RPBE//r2SCAN+rVV10 gives the reaction H(surface) + 1/2 I2(g) → I(surface) + 1/2 H2(g) on Si(110), H-capped at every top Si atom, with I in place of 4.8 H per nm² (1.25 nm² surface cell) (remark: r2SCAN+rVV10 missed its lab check on metals) a mean reaction energy (from zero up to this coverage) of -0.36 eV.
optB86b-vdW on r2SCAN geometries predicts that Ga diffusing interstitially in tetragonal Ti2CN in #141 (atomically ordered alloy) (remark: not checked against measurements) has a migration barrier (along [100]) of 1.44 eV, a migration barrier (in all three dimensions) of 2.14 eV and a solution energy at the highest saddle (against bulk Ga) of 10.01 eV.
r2SCAN meta-GGA predicts that La diffusing by the vacancy mechanism in cubic CoSi2 in #225 (replacing silicon, with a silicon-site vacancy as its partner) (remark: a structure wasn't relaxed in its final electronic state) has a Bader charge of La (in the lowest state) of 1.49 e, a magnetic moment of La (in the lowest state) of 0 μB, a relaxation volume (in the lowest state) of 5.0 Å³, a shortest La-Si distance (in the lowest state) of 3.05 Å and a shortest La-Co distance (in the lowest state) of 3.15 Å.
HSE06 hybrid DFT gives a substitutional Mn impurity at the Hf site in tetragonal HfSiO4 in #141 (charge 0, spin 3/2, about C2v symmetry, nucleus: Si with 4 O at 1.63 to 1.64 Å, 3.68 Å from the atom with the most spin, mean of 2 alike) (remark: the isotropic part lacks core polarization) a principal ²⁹Si hyperfine value (smallest in size) of -3.09 MHz, a principal ²⁹Si hyperfine value (middle in size) of -3.12 MHz and a principal ²⁹Si hyperfine value (largest in size) of -4.42 MHz.
DFT (PBEsol) gives a 4-atom Mg cluster on Pt(111) (lowest form found, unreacted with the surface) (remark: the same calculation in r2SCAN+rVV10 missed its lab check) a binding energy per atom against isolated adatoms (positive if bound) of -0.23 eV, an energy to detach one atom as an isolated adatom of -0.41 eV, an energy per atom relative to the bulk metal of -1.32 eV, a binding energy per atom against free atoms (positive if bound) of 3.03 eV and an energy to split into adsorbed clusters of 2 and 2 atoms of -0.38 eV.
PBEsol on r2SCAN geometries predicts that Mg at an interstitial site in hexagonal NbB2 in #191 (remark: not checked against measurements; it pushes an atom of B off its site) has a solution energy (against bulk Mg) of 9.83 eV.
harmonic transition-state theory on optB88-vdW//rev-vdW-DF2 predicts that AlH2* + NiCl2* → AlH2Cl* + NiCl* on NiAl(100) (Al termination) (remark: the same calculation in rev-vdW-DF2 missed its lab check on barriers) has a log10 of the forward rate constant in s⁻¹ (200 °C, per site at unit coverages) of 7.2, a log10 of the forward rate constant in s⁻¹ (300 °C, per site at unit coverages) of 8.0 and a log10 of the forward rate constant in s⁻¹ (400 °C, per site at unit coverages) of 8.6.
PBEsol ΔSCF on r2SCAN+rVV10 geometries predicts that a P atom (bonded to 4 Ta of the surface) of reacted PH3 (split into P (on Ta) and 3 × H (on Ta)) on bare Ta(110) (coverage 0.81 per nm²) (remark: its lab check passed, but had no case like this; other products may be lower) has a core-level P 2p3/2 binding energy (from the Fermi level, calibrated to one measured line) of 127.83 eV.
HSE06 on r2SCAN geometries predicts that an O atom (bonded to 3 Ga; 2.82 Å from the defect) at interstitial H (charge -1; as H on metal; nearest metals Ga at 1.6 Å, Zn at 2.2 Å, Zn at 2.8 Å, Ga at 2.9 Å and Ga at 3.0 Å) in amorphous gallium zinc oxide with an atomic Ga:Zn ratio of 5:1 (remark: such values missed their lab check; a learned potential made the glass; usually not the lowest form at this charge) has a quadrupole coupling C_Q of ¹⁷O of 6.01 MHz.
BEEF-vdW on rev-vdW-DF2 geometries predicts that an ordered monolayer of the thiol C6H5F9S (R-SH → RS* + H*, R = 1H,1H,2H,2H-perfluorohexyl, H* on a surface anion) on bare (001) surface of the monoclinic polymorph of HfO2 (1-molecule cell, 1.9 molecules/nm²) (remark: this kind of calculation missed its lab check; such changes were mostly too negative; the surface may rebuild to a lower form; includes a rearrangement of the surface) has a change in work function on coating (the step in the vacuum level, with no band bending) of -0.09 eV.
r2SCAN+rVV10//rev-vdW-DF2 gives the reaction Ir(cod)(Cp)* → Ir(Cp)* + cod* on Ir(100) (cod: 1,5-cyclooctadiene) (remark: the same calculation in rev-vdW-DF2 missed its lab check; only an estimate, as no saddle converged) an activation barrier from the adsorbed reactant of 3.23 eV and an energy of the transition state relative to the gas-phase reactant of 1.02 eV.
r2SCAN molecular dynamics predicts that the recoil ejection of Cu from the surface of clean (110)-oriented copper surface (kick at 50° to the outward normal, random open azimuth, to the outermost Cu (tied to the surface by 7 Cu-Cu bonds), 0.72 nm² in-plane cell, 0 K) (remark: not checked against measurements) has an outward kinetic energy left to the Cu once it has escaped (estimated after a recoil of 11.49 eV) of 0.25 eV and an outward kinetic energy left to the Cu once it has escaped (estimated after a recoil of 12.12 eV) of 0.48 eV.
ωB97M-V//r2SCAN+rVV10 gives the etch step *Ti + *OH + HF(g) → *Ti-F + H2O(g) (HF turning OH into H2O; once the site has reacted with 1 HF) on uncovered (110) surface of TiO2 in the rutile structure (1.15 nm² surface cell) (remark: not checked against measurements; a better way to the gas may need less; no saddle was found; sensitive to the slab's thickness) an overall barrier (largest rise from any state to a later one, desorption included) of 1.75 eV.
PBEsol ΔSCF on r2SCAN geometries gives a N–S defect pair (N_{C}–S_{C}) in cubic diamond (C) (charge +1, atom: S with 3 C at 1.67 to 1.68 Å and 1 N at 2.15 Å, part of the defect) (remark: such values missed their lab check, which had only other elements; one k-point can split like atoms by about 0.3 eV) a core-level S 2p binding-energy shift (relative to S on C's site at charge +2) of -3.53 eV.
ωB97M-V/SMD//B3LYP-D4 gives the first transition state in the aqueous cleavage of the Si-O bond of Si(OH)3-OC2H5 (a cluster model of deposited SiO2) by H3PO4 (3 further explicit waters, etchant at 1 mol/L, associative path; at this point: Si-O forms and H transfer) a Si-O Wiberg bond order (bond to the leaving group) of 0.56, an intrinsic atomic orbital charge on the central Si of 1.88 e, an intrinsic atomic orbital charge on the leaving O of -0.64 e and a Si-O Wiberg bond order (forming bond) of 0.43.
LC-ωPBE-D3(BJ)/SMD//B3LYP-D4 predicts that the aqueous cleavage of the Ge-O bond of GeH2(GeH3)-OH (a cluster model of germanium) by acid hydrolysis with H3O⁺ (3 further explicit waters, etchant at 1 mol/L, associative path) (remark: this method missed its lab check) has a Gibbs energy of the reactant complex relative to the separated reactants (25 °C) of 16.4 kJ/mol, a Gibbs energy of the intermediate relative to the separated reactants (adduct, 25 °C) of 24.0 kJ/mol and a Gibbs energy of the product complex relative to the separated reactants (25 °C) of 20.6 kJ/mol.
rev-vdW-DF2 gives an ordered monolayer of the carboxylic acid C3H6O2 (R-COOH → RCOO* + ½ H2, R = ethyl) on bare RuAl(110) (5.32 molecules per nm², 2 per cell) (remark: r2SCAN+rVV10's magnetism here may be an artefact) a mean number of bonds to the surface of 2 per molecule, a mean bond length from the molecule's O to the surface's Al of 1.90 Å and a mean bond length from the molecule's O to the surface's Ru of 2.12 Å.
optB88-vdW//rev-vdW-DF2 gives the reaction Ti(CH3)2Cp2(g) + 2 SiH3CH3(g) → TiSi2(s) + 14/3 CH3CCH(g) + 14/3 H2(g) (remark: this method missed its lab check, putting depositions too far uphill) an electronic reaction energy of 8.80 eV, a reaction free energy with each gas at 1 bar (200 °C) of 3.74 eV, a reaction free energy with each gas at 1 bar (300 °C) of 2.83 eV and a reaction free energy with each gas at 1 bar (400 °C) of 1.91 eV.
rev-vdW-DF2 on r2SCAN+rVV10 geometries gives the reaction Si-C + H2 → Si-H + H-C of one molecule with one Si-C bond in hydrogenated amorphous SiCN with 21 atomic percent hydrogen (simulated as Si46N32C26H28) (single typical site, bond length 1.96 Å, target Si coordination: 3 N and 1 C, leaving C coordination: 4 Si, angles to the bond at C: 111°, 122°, 127°) (remark: barely checked against measurements; the glass is a bond-switching model; other bonds change too; this glass's gap and easiest reactions may be those of defects; probably about 0.2 eV too low, to judge by coupled cluster on molecules) a transition-state energy (relative to the free gas and the empty glass) of 2.55 eV and an activation barrier (from the molecule's lowest state beside the bond) of 2.40 eV.
LAK on r2SCAN geometries predicts that an O atom (bonded to 3 Ga; 2.72 Å from the defect) at an O vacancy holding one H (charge +1; as H on metal; the missing O was bonded to 3 Ga; nearest metals Ga at 1.7 Å, Ga at 1.9 Å, Ga at 2.3 Å, Ga at 3.0 Å and Ga at 3.7 Å) in amorphous Ga2O3 (remark: such values missed their lab check; a learned potential made the glass) has a quadrupole coupling C_Q of ¹⁷O of 4.40 MHz.
HSE06 hybrid DFT gives O vacancy near the amorphous Y2O3/amorphous SiO2 interface (0.2 Å from interface 1 in a-SiO2, coordinated by 2 Si and 1 Y) (remark: one site in one model; shallow levels aren't counted) a stable charge with the Fermi level at the VBM of amorphous Y2O3 of 2 e and a stable charge with the Fermi level at the CBM of amorphous Y2O3 of 0.00 e.
PBEsol ΔSCF on r2SCAN+rVV10 geometries gives a surface Ru atom (bonded to H and 9 Ru, and to Al of the adsorbate; level with the adsorbate-free surface's top heavy atom; one of 3 alike) beside intact adsorbed AlH3(NMe3) on bare Ru(0001) (coverage 0.99 per nm²) (remark: its lab check passed, but had no case like this) a core-level Ru 3d5/2 binding energy (from the Fermi level, calibrated to one measured line) of 279.73 eV and a core-level Ru 3d5/2 binding-energy shift (relative to the substrate's own line) of -0.26 eV.
transition-state theory on rev-vdW-DF2//r2SCAN+rVV10 gives the etch step SF6(g) → 2 F (each on 1 In) + SF4 (near the surface, with no covalent bond to it) (SF6 breaking its S-F bond) on bare InP(110) (1.47 nm² cell) (remark: not checked against measurements; a spin crossing wasn't calculated) a log10 of the rate of crossing the barrier in s⁻¹ (from the gas at 1 Torr, per free site, 25 °C) of -2.0, a log10 of the rate of crossing the barrier in s⁻¹ (from the gas at 1 Torr, per free site, 250 °C) of 0.7, a log10 of the rate of crossing the barrier in s⁻¹ (from the gas at 1 Torr, per free site, 600 °C) of 2.3, a log10 of the rate constant of crossing the barrier in s⁻¹ (from the adsorbed state, 25 °C) of 5.3 and a log10 of the rate constant of crossing the barrier in s⁻¹ (from the adsorbed state, 250 °C) of 9.0.
r2SCAN molecular dynamics gives the recoil ejection of Mo from the surface of initially bare Mo(110), then modified (added N: 4.8 per nm²) (kick along the outward normal to the Mo atom, which has 10 Mo-Mo and 2 Mo-N bonds to the surface and lies 0.94 Å below the highest atom, 0.84 nm² cell at 0 K, one trajectory after a recoil of 10.45 eV) a kinetic energy of the Mo along the normal (at 109.38 fs) of 1.80 eV, a kinetic energy of the Mo along the normal (at 140.26 fs) of 0.86 eV, a kinetic energy of the Mo along the normal (at 182.36 fs) of 0.47 eV and a kinetic energy of the Mo along the normal (at 241.31 fs) of 0.31 eV.
DFT (PBEsol) gives randomly placed Al vacancies in Zr3Al in Pm-3m (5.8 per 100 lattice sites, or 23% of the Al sites) a density of 6.10 g/cm³ and a volume change from the perfect crystal with as many sites (uncertain by 0.5 points or more) of -1.2 %.
r2SCAN meta-GGA predicts that a germanium dangling bond back-bonded to three O atoms with an F atom added, near the interface of GeO2 on germanium(110) (z = 2.0 Å into amorphous GeO2, with z = 0 at interface 2) (remark: one site in one model; shallow levels aren't counted; a lower structure may be missing) has a stable charge across the gap of Ge of 0.00 e.
HSE06-D3(BJ)//r2SCAN+rVV10 predicts that the reaction NiI* + Cl* + HI(g) → NiI2* + HCl(g) at the added Ni atom (originally bonded to 4 Cl) on NiCl2(10-14) with a single extra NiCl2 formula unit (1.44 nm² surface cell) (remark: not checked against measurements; a lower magnetic state may exist) has a reaction energy of the ligand's uptake of -0.18 eV.
r2SCAN+rVV10//rev-vdW-DF2 gives ZrCl adsorbed on the ZrAl3(110) surface, D0₂₃ structure, Al-terminated (remark: the same calculation in rev-vdW-DF2 missed its lab check) a formation energy (against Zr(s), HCl(g) and H2(g)) of -2.26 eV.
LAK on r2SCAN geometries gives an O atom (bonded to 2 Ga and 1 Zn; 2.51 Å from the defect) at interstitial H (charge -1; as H on metal; nearest metals Zn at 1.7 Å, Ga at 1.7 Å, Zn at 2.6 Å, Ga at 3.2 Å and In at 3.3 Å) in amorphous In-Ga-Zn-O (In:Ga:Zn = 1:1:2) (remark: such values missed their lab check; a learned potential made the glass; usually not the lowest form at this charge; includes a lasting rearrangement of the glass) a quadrupole coupling C_Q of ¹⁷O of 5.01 MHz.
DD-r2SCAN gives a Zn–Zr defect pair (Zn_{Al}–Zr_{Al}) in wurtzite AlN (most stable configuration of each charge state) (remark: not checked against measurements) a transition level above valence band (+1/0) of 0.89 eV, a pressure coefficient of the transition level's height above the valence band (+1/0) of -3 meV/GPa and a pressure coefficient of the transition level's depth below the conduction band (+1/0) of 47 meV/GPa.
HSE06 on r2SCAN geometries predicts that an O atom (bonded to 4 Zn; 3.47 Å from the defect) at interstitial H (charge -1; as H on metal; nearest metals Zn at 1.6 Å, Zn at 1.8 Å, Zn at 2.7 Å, Zn at 3.0 Å and Ga at 3.1 Å) in amorphous In-Ga-Zn oxide (In:Ga:Zn = 1:1:4) (remark: such values missed their lab check; a learned potential made the glass; usually not the lowest form at this charge) has a quadrupole coupling C_Q of ¹⁷O of 1.74 MHz.
DD-PBE0 on HSE06 geometries gives an Al–F defect pair (Al_{Ge}–F_{O}) in quartz-type GeO2 (charge -1, spin 1/2, about C1 symmetry, nucleus: O with 2 Ge at 1.73 to 1.79 Å, 1.79 Å from the atom with the most spin, the lower in isotropic coupling's size of 2 such) (remark: this charge is never the stable one) an isotropic ¹⁷O hyperfine coupling a of -61.9 MHz, an axial ¹⁷O hyperfine coupling b (A∥ = a + 2b) of -15.1 MHz, a quadrupole coupling eQVzz/h of ¹⁷O of -7.25 MHz and a net spin on the atom (in its Voronoi cell) of 0.087 electrons.